ZrIrCu [Cmcm, no. 63] | r²SCAN | N_4d(EF) of Zr in states/(eV·Zr atom) 0.87 | N_5d(EF) of Ir in states/(eV·Ir atom) 0.24 | N_3d(EF) of Cu in states/(eV·Cu atom) 0.17
HfAu₄Al₃ [R3̄m, no. 166] | r²SCAN | N_5d(EF) of Hf in states/(eV·Hf atom) 0.67 | N_5d(EF) of Au in states/(eV·Au atom) 0.077 | N_3p(EF) of Al in states/(eV·Al atom) 0.25
V₃W₆Cr₂ [C2/m, no. 12] | r²SCAN | N_3d(EF) of V in states/(eV·V atom) 0.50 | N_5d(EF) of W in states/(eV·W atom) 0.25 | N_3d(EF) of Cr in states/(eV·Cr atom) 0.30
CaBiFe₂O₆ [I4mm, no. 107] | r2SCAN+U | N_3d(EF) of Ca in states/(eV·Ca atom) 0.001 | N_6s(EF) of Bi in states/(eV·Bi atom) 0.001 | N_6p(EF) of Bi in states/(eV·Bi atom) 0.003 | N_3d(EF) of Fe in states/(eV·Fe atom) 0.088 | N_2p(EF) of O in states/(eV·O atom) 0.089
PuSb [P4/mmm] | r2SCAN+rVV10 | N_6d(EF) of Pu in states/(eV·Pu atom) 0.36 | N_5f(EF) of Pu in states/(eV·Pu atom) 1.04 | N_5s(EF) of Sb in states/(eV·Sb atom) 0.002 | N_5p(EF) of Sb in states/(eV·Sb atom) 0.13
Sc₃AuAl₃Sn₂ [P6̄2m, no. 189] | r²SCAN | N_3d(EF) of Sc in states/(eV·Sc atom) 1.18 | N_5d(EF) of Au in states/(eV·Au atom) 0.22 | N_3p(EF) of Al in states/(eV·Al atom) 0.31 | N_5s(EF) of Sn in states/(eV·Sn atom) 0.036 | N_5p(EF) of Sn in states/(eV·Sn atom) 0.25
La5Cu4As4O4Cl2 [I4/mmm] | r²SCAN | N_3p(EF) of Cl in states/(eV·Cl atom) 0.001
Sr₂MgAu₂Zn [Ibam, no. 72] | r²SCAN | N_4d(EF) of Sr in states/(eV·Sr atom) 0.83 | N_5d(EF) of Au in states/(eV·Au atom) 0.049 | N_3d(EF) of Zn in states/(eV·Zn atom) 0.005